We ran RPBE at r2SCAN's lattice on the complex formed by an O-site vacancy and Si incorporated on the Hf sublattice (V_{O}–Si_{Hf}) in ferroelectric orthorhombic HfO₂ (charge +2, at a 3-fold site of O, C1 symmetry, local vibrational mode: the 2nd highest of 2, mainly a stretch of O-Si) (remark: its lab check passed, but had no case like this; the structure may be metastable in r2SCAN; may lie within the host's longitudinal optical band) and found that its harmonic wavenumber is 798 cm-1.
When the N self-interstitial (Nᵢ) in w-AlN (charge 0, Cs symmetry, local vibrational mode: the only one, mainly a stretch of N-N) is calculated with HSE06 at r2SCAN's lattice, the harmonic wavenumber is 1306 cm-1.
When the band of the C-H stretch of CH bonded to two C and Ru (4 modes per cell) at the reacting site after the step Si-H* + Ru(EtCp)(dmpd) → Si-Ru(EtCp)* + Hdmpd (dmpd = 2,4-dimethylpentadienyl) on (2×1)-reconstructed Si(100) surface with each dimer atom capped by a single H (cell area 1.2 nm²) is calculated with rev-vdW-DF2 (remark: the product may have lower forms), the harmonic wavenumber (intensity-weighted mean) is 3131 cm-1.
When the complex formed by Na incorporated on the Zn sublattice and Ga incorporated on the Zn sublattice (Na_{Zn}–Ga_{Zn}) in wurtzite ZnO (#186) (charge 0, C1 symmetry, local vibrational mode: the highest of 3 found about its light atoms, mostly of atoms other than the defect's Na) is calculated with RPBE at r2SCAN's lattice (remark: its lab check passed, but had no case like this; the defect has a further local mode, which wasn't calculated), the harmonic wavenumber is 657 cm-1.